rhombohedral Ag1 Rh1 S2 (R-3m) by SOGGA => conduction-band effective mass 0.27 mₑ
monoclinic Bi1 Cs2 La1 Te4 (P2/m) by vdW-DF-cx (remark: doubtful) => conduction-band effective mass 0.26 mₑ
rhombohedral Cd1 Ga2 O6 Si1 (R3) by SCAN => conduction-band effective mass 0.27 mₑ
orthorhombic Mg4 Se5 Sn1 (Immm) by r²SCAN => conduction-band effective mass 0.32 mₑ
Li2BaSrAs2 (P-3m1) by N12 => conduction-band effective mass 0.38 mₑ
InGa2AlSb4 (P3m1) by MGGAC => conduction-band effective mass 0.16 mₑ
tetragonal Ga1 Mg2 Na1 O4 (I-42m) by r²SCAN => conduction-band effective mass 0.36 mₑ
rhombohedral ordered AlAs0.25Sb0.75 (R3m) by HSE06 => conduction-band effective mass 0.14 mₑ